Computed values

formula; symmetry; system; theory; remark; result
gaseous SnH2(thf); -; name: dihydrido(tetrahydrofuran)tin; binary-encounter-Bethe (BEB) theory on Hartree-Fock orbitals with an ωB97M-V threshold; not checked against measurements; "peak total electron-impact ionisation cross-section 16.3 Å²; electron energy at which the ionization cross section peaks 68 eV"
bcc-W asymmetric 52.2° Σ75 (3 -4 0)/(2 -11 10) grain boundary with Cl impurities; -; lowest-energy configuration found, 2.66 solute atoms/nm²; r²SCAN; "not checked against measurements; the solute changed the boundary's structure"; average E_seg per solute atom with respect to the preferred site in bulk W, negative if bound -3.95 eV
abstraction reaction Al(C2H5)3 + OH → Al(CH3CH)(C2H5)2 + H2O in the gas phase; -; -; ωB97X-D3(BJ); -; "Hirshfeld stockholder charge on the first product's aluminum atom 0.53 e; O-H distance (new bond, second product) 0.96 Å; MBO of the newly formed O–H bond in product 2 1.00; O Hirshfeld charge (product 2) -0.33 e"
amorphous indium gallium zinc oxide with an atomic ratio of In:Ga:Zn = 2:2:1; -; "In atom (neighbours O at 2.12, 2.13, 2.18, 2.20 and 2.34 Å; H at 1.86 Å; nearest metal In at 3.04 Å; 1.86 Å from the defect) at interstitial H (charge -1; as H on metal; nearest metals In at 1.9 Å, In at 2.0 Å, Ga at 2.6 Å, Ga at 3.1 Å and In at 3.1 Å)"; r²SCAN ΔSCF; "not checked against measurements; a learned potential made the glass; usually not the lowest form at this charge; without the cell's charged background, about 0.2 eV higher per unit of positive charge"; ΔBE(In 3d) relative to the In mean in the defect-free film -0.24 eV
free-standing Hf0.5Zr0.5O2 slab (parent phase: monoclinic P21/c, orientation: (-101), cation layers: 8); -; 3 NH3 adsorbed on each side of the slab per 35 Å² cell, alternating Hf and Zr cation planes; r²SCAN+rVV10; not checked against measurements; "specific surface energy (mean of both faces, relative to the crystal and free NH3 at 0 K) 0.32 J/m²; energy with respect to the bulk monoclinic (P21/c) phase and isolated NH3 at 0 K 88.6 meV per cation; binding energy per adsorbed NH3 relative to the pristine film (negative for favorable binding) -1.022 eV"
wurtzite ZnO with Ca on 33.3% of the cation sites; -; stress-free, one quasi-random Zn32Ca16O48 cell; r²SCAN+rVV10; not checked against measurements; "ε⊥^S (static, E ⊥ c) 8.25; clamped static relative permittivity along the c axis 10.86"
extra Ir atom in amorphous fluorosilicate glass (SiOF) with 7% F; -; in the +2 charge state, mean over the most stable site of each cell; r²SCAN; "this method missed its lab check; the glass is a bond-switching model"; nearest-neighbour distance from Ir 2.02 Å
gaseous GeMeBr3; -; name: tribromo(methyl)germane; binary-encounter-Bethe (BEB) theory on Hartree-Fock orbitals with an ωB97M-V threshold; not checked against measurements; "Maxwellian electron-impact ionization rate coefficient at Te = 2 eV 3.9e-16 m³/s; Maxwellian electron-impact ionization rate coefficient at Te = 3 eV 3.6e-15 m³/s; Maxwellian electron-impact ionization rate coefficient at Te = 5 eV 2.5e-14 m³/s; Maxwellian electron-impact ionization rate coefficient at Te = 10 eV 1.3e-13 m³/s"
gas-phase reaction e + Al(SH) → SH⁺ + Al + 2e; -; -; CCSD(T)//ωB97X-D3(BJ); not checked against measurements; thermochemical threshold at 0 K 14.23 eV
cubic CdTe; #216; (111) extrinsic stacking fault; HSE06 on r²SCAN geometries; not checked against measurements; fault energy per unit area 9.2 mJ/m²
gas-phase dissociative electron attachment e⁻ + Hdmpd → CH3C(CH)CH3 + CH3CCH2⁻; -; parent molecule: 2,4-dimethyl-1,3-pentadiene; ωB97M-V//ωB97X-D3(BJ); not checked against measurements; thermochemical threshold at 0 K 4.07 eV
clean p(2×2)-reconstructed Si(100) surface with asymmetric dimers; -; reaction BCl3 → BCl2* + Cl*, 1.18 nm² slab cell, gas phase at 10 Pa; transition-state theory on optB88-vdW//r²SCAN+rVV10; "r2SCAN+rVV10 missed its lab check on sticking probabilities; no saddle was found"; log10 of the gross forward rate per site in s⁻¹ at 250 °C, not corrected for the reverse reaction 4.3
hydroxylated anatase TiO2(001), with 4.7 terminal OH per nm², after replacing 0.8 OH per nm² by Br; -; simulation cell with a 1.28 nm² cross-section parallel to the surface; r²SCAN+rVV10; a rebuilt layer, which a real surface needn't reach; "mean net atomic charge (Bader) of added Br with 1 Ti neighbours -0.58 e; mean Br-Ti bond distance for added Br coordinated to 1 Ti 2.480 Å"
hexagonal wurtzite Al0.75Sc0.25N having Mg on 18.8% of its cation sites and compensating vacancies on 6.25% of its N sites; -; zero stress, one Al27Sc12Mg9N45 special quasirandom structure (SQS); HSE06 on r²SCAN+rVV10 geometries; this method missed its lab check; theoretical band gap Eg (counting any defect levels) 1.98 eV
aqueous [VO2(C3H2O4)(H2O)]⁻; -; "trigonal bipyramidal, singlet, ligand bound by 2 carboxyl O; ligand, in any protonation state: malonate"; ωB97M-V/SMD//B3LYP-D4 with 12 explicit outer waters; -; total IAO charge on the outer water molecules -0.08 e
HfO2/SiO2/strained-Si0.75Ge0.25(001) stack (Si in-plane lattice parameter); -; model's 4 Si atoms bonded to three Ge and one Si in the Si0.75Ge0.25 in a stack; PBEsol on HSE06 geometries; "atoms' shifts narrowly missed their lab check; one small model of the interface; the alloy is an ordered stand-in; the frozen core made Si's shifts 12% too large in test molecules"; "mean initial-state Si 2p core-level shift (CLS), referenced to the average BE inside the Si0.75Ge0.25 -0.01 eV; initial-state Si 2p XPS shift (minimum, referenced to the average peak position inside the Si0.75Ge0.25) -0.03 eV; Si 2p core-level BE shift (initial state, highest value, relative to the mean inside the Si0.75Ge0.25) 0.00 eV"